First-principles data

When the reactant complex (RC) of the protolysis BCl$_3$(g) + N$_2$H$_4$(g) → BCl$_2$NHNH$_2$(g) + HCl(g) (singlet) is calculated with ωB97X-D3(BJ), the r_B–Cl (bond cleaved in the reaction) is 1.83 Å, the bond order (Mayer) of the B–Cl bond broken on going from reactants to products is 1.15, the r_H–N (bond cleaved in the reaction) is 1.02 Å, the bond order (Mayer) of the H–N bond broken on going from reactants to products is 0.97, the B–N separation for the bond created by the reaction is 1.61 Å and the Mayer bond order of the new B–N bond made by the reaction is 0.89.
When gaseous BCl2 (name: boron dichloride) is calculated with ωB97X-D3(BJ), the r(B-Cl) (center to ligand) is 1.723 Å and the ∠Cl–B–Cl is 125 degrees.
When gaseous BCl3(C2H4) is calculated with PBE0-D3(BJ), the d(B-Cl), centre to ligand is 1.738 Å, the d(B-C), centre to ligand is 3.428 Å, the IAO net atomic charge on the central boron atom is 0.15 e and the q$_{Bader}$(B), central atom is 2.08 e.
When the activated complex in the gas-phase addition reaction between WOCl$_4$ and BCl$_3$ that gives W(BCl$_2$O)Cl$_5$ (singlet path, step 1 of 2) is calculated with ωB97X-D3(BJ), the r_B–Cl (bond cleaved in the reaction) is 1.82 Å, the bond order (Mayer) of the B–Cl bond broken on going from reactants to products is 1.05, the W–Cl separation for the bond created by the reaction is 2.78 Å, the Mayer bond order of the new W–Cl bond made by the reaction is 0.31, the B–O separation for the bond created by the reaction is 2.12 Å and the Mayer bond order of the new B–O bond made by the reaction is 0.24.
When the activated complex in the gas-phase addition reaction between MoO$_2$Cl$_2$ and BCl$_3$ that gives MoO(BCl$_2$O)Cl$_3$ (singlet path) is calculated with ωB97X-D3(BJ), the interatomic distance R(B-Cl) of the cleaving bond is 2.00 Å, the B–Cl Mayer BO (bond being broken) is 0.68, the Mo-Cl distance (forming bond) is 2.55 Å, the Mayer bond order of the forming Mo-Cl bond is 0.64, the B-O distance (forming bond) is 1.48 Å and the Mayer bond order of the forming B-O bond is 0.85.
When the gas-phase ligand-exchange TS for CrO$_2$Cl$_2$ + BH$_3$ → CrH(O)$_2$Cl + BH$_2$Cl (singlet path, step 2 of 2) is calculated with ωB97X-D3(BJ), the B–Cl separation for the bond created by the reaction is 1.86 Å and the Mayer bond order of the new B–Cl bond made by the reaction is 0.90.
We ran ωB97X-D3(BJ) on an intermediate in the gas-phase formation of MoH(O)Cl$_3$ and BH$_2$Cl from MoOCl$_4$ and BH$_3$ via ligand exchange (singlet, with both the old and the new bonds) and found that its B–Cl separation for the bond created by the reaction is 1.86 Å and its Mayer bond order of the new B–Cl bond made by the reaction is 0.88.
We ran ωB97X-D3(BJ) on gaseous BCl3(PMe3) (name: trichloro(trimethylphosphine)boron) and found that its r(B-Cl) (center to ligand) is 1.838 Å, its B-P internuclear distance is 1.948 Å, its ∠Cl–B–Cl is 113 degrees and its Cl–B–P valence angle is 106 degrees.